Crystal  Space group  Theory  Remark  Lowest optical phonon at the zone centre (negative if imaginary) [cm⁻¹]
Nb3VO8F4  Pmm2  PET-MAD-S 1.6 (machine-learned potential)  -  -222.7
Al₆CuRh  P6̄m2  PET-OMat-S (machine-learned potential)  -  -144.0
Mg₆SSeTe₄  P3m1  MACE-MPA-0 (machine-learned potential)  -  22.99
Al₂MnNi  P4/mmm  HSE06  doubtful  148.6
BaCs₂S₄Zn₂  C2/m  PBEsol  -  42.92
Mg3AlN3  P63/mmc  PBEsol  -  18.23
Fe₃PdPt  I4mm  EAM (force field)  -  107.7
MnNi₄Pd₂Pt  P4/mmm  PBEsol  -  109.6
MgOZn₃  Pm3̄m  MACE-MPA-0 (machine-learned potential)  -  -136.7
F₆NaTa  P4₂/mcm  PET-MAD-S 1.6 (machine-learned potential)  -  29.70
Ba2ScAl3O8  P3  PBEsol  -  -65.53
C₄H₆O₂Te₂  P1̄  PET-OMAD-S+D3(BJ) (machine-learned potential)  -  41.90